DFT results

Task: estimate the r2SCAN+U result for Cs2WF6 (space group P-3m1).
Answer: formation energy per atom -2.99 eV per atom

Q: What does DFT-PBE give for K4ZnCrSe4 (space group Cmme)?
A: The formation energy per atom is -0.91 eV per atom.

Q: What does r2SCANh give for Cs4BiO3I (space group R3m, #160)?
A: The formation energy per atom is -1.30 eV per atom.

Task: estimate the r2SCAN+rVV10 result for CsKSnI6 (space group R3, #146).
Answer: formation energy per atom -1.02 eV per atom

Q: What does r2SCAN+D4 give for Au(AsF6)F2 (space group P-1)?
A: The formation energy per atom is -1.77 eV per atom.

Q: What does DFT-r2SCAN give for Fe2Ga2SiN5 (space group C2, #5)?
A: The formation energy per atom is -0.54 eV per atom.

Q: What does r2SCAN+U give for Ac2NiReO6 (space group P21/c, #14)?
A: The formation energy per atom is -2.68 eV per atom.

Q: What does r2SCAN+rVV10 give for Cs2AuO2Br (space group Cmcm, #63)?
A: The formation energy per atom is -1.28 eV per atom.